formula; space group; case; measured; functional; electron affinity [eV]
cadmium(II) chloride (CdCl2); R-3m; isolated sheet, 2 layers thick; -; HSE06@PBE; 3.8
tin(IV) sulfide (SnS2); -; isolated sheet; -; DFT-PBEsol; 5.2
HInO2(100) surface; Pmn2_1; film thickness 8.3 Å; -; DFT-PBE; 4.9
aluminum antimonide (AlSb); F-43m; (110)-oriented surface, film thickness 6.6 Å; electron affinity 3.6 eV (single crystal, (110) face, 300 K); HSE06@PBE; 4.6
Li3YBi2(10-10) surface; P-3m1; film thickness 8.1 Å; -; DFT-PBE; 3.3
Bi2O2Se; I4/mmm; (101) surface, 7.3 Å film; -; DFT-PBE; 2.8
CaCuP(11-20) surface; P6_3/mmc; film thickness 4.0 Å; -; DFT (r2SCAN); 2.7
ordered Ga0.5Al0.5Sb0.75As0.25(11-20) surface; R3m; film thickness 4.3 Å; -; DFT-PBE; 3.7
SnO2; P3221; (0001) surface, 10.4 Å film; SnO2 (P42/mnm): electron affinity 4.8 eV; PBE+D3(BJ); 5.5
BiSbSeTe2; C2/m; isolated sheet, 1-layer; -; PBEsol+D3(BJ); 4.2
zirconium triselenide (ZrSe3); P2_1/m; isolated sheet, 2 layers thick; -; DFT (LDA); 5.2
YOCl; P4/nmm; (101) surface, 6.6 Å film; -; SCAN; 1.7
LaSO(110) surface; Cmce; film thickness 13.4 Å; -; PBEsol+D3(BJ); 1.9
ordered PbSe0.6Te0.4(100) surface; C2/m; film thickness 6.4 Å; -; DFT-PBEsol; 3.9
BaTaSbO6(11-20) surface; P312; film thickness 10.7 Å; -; DFT-PBEsol; 4.7
TiSn3S7Se; Cm; sheet, 1 layer; -; r2SCAN+D3(BJ); 6.0